DFT results

[optB88-vdW] CsCl-type CsI: TO phonon at Γ = 63.8 cm⁻¹ [experiment: zone-centre TO phonon 61 cm⁻¹]
[r²SCAN+D3] oldhamite (CaS): TO phonon at Γ = 237 cm⁻¹ [experiment: zone-centre TO phonon 229 cm⁻¹]
[DFT-LDA] Na₂Ti₃O₇ (P2₁/m, No. 11) (remark: the highest polar mode's): TO phonon at Γ = 913 cm⁻¹
[RPBE] monoclinic LaVO₄ (remark: the highest polar mode's): TO phonon at Γ = 833 cm⁻¹
[revPBE] Ca12Al14O33 (I-4) (remark: the highest polar mode's): TO phonon at Γ = 875 cm⁻¹
[GGA-PBE] spinel ZnFe₂O₄ (Fd-3m, No. 227) (remark: the highest polar mode's): TO phonon at Γ = 464 cm⁻¹
[DFT-LDA] tetragonal BaWO₄ (remark: the highest polar mode's): TO phonon at Γ = 813 cm⁻¹
[HSEsol] perovskite KMgF₃ (remark: the highest polar mode's): TO phonon at Γ = 477 cm⁻¹
[PET-MAD, harmonic, on a structure that the potential relaxed and DFT didn't] alpha-Ge: TO phonon at Γ = 286 cm⁻¹, LO phonon at Γ = 286 cm⁻¹ [experiment: zone-centre TO phonon 37.3 meV (zone-centre optical phonon), zone-centre LO phonon 37 meV (p-type)]
[r²SCANh] rock-salt EuS: TO phonon at Γ = 179 cm⁻¹ [experiment: zone-centre TO phonon 186.5 cm⁻¹ (cubic, 2 K, IR measurement)]
[vdW-DF3-opt2] fluorite-type SrF₂: TO phonon at Γ = 220 cm⁻¹ [experiment: zone-centre TO phonon 219 cm⁻¹ (infrared absorption maximum)]
[PBE0] AlSb (F-43m): TO phonon at Γ = 321 cm⁻¹ [experiment: zone-centre TO phonon 323 cm⁻¹]
[GGA-PBEsol] zinc-blende GaP: TO phonon at Γ = 357 cm⁻¹ [experiment: zone-centre TO phonon 366 cm⁻¹ (zincblende, 298 K)]
[vdW-DF2] C (Fd-3m): TO phonon at Γ = 1259 cm⁻¹, LO phonon at Γ = 1259 cm⁻¹ [experiment: zone-centre TO phonon 1332 cm⁻¹ (diamond, 12C isotope, Raman), zone-centre LO phonon 39.9 THz (diamond, 300 K, degenerate TO/LO mode, Raman spectroscopy)]
[BLYP] zinc-blende BN: TO phonon at Γ = 1000 cm⁻¹ [experiment: zone-centre TO phonon 1055 cm⁻¹ (cubic, polycrystal, Raman scattering)]
[RPBE] NaCl-type KI: TO phonon at Γ = 71.4 cm⁻¹ [experiment: zone-centre TO phonon 101 cm⁻¹ (rock-salt, single crystal, from assignment of second-order Raman spectra)]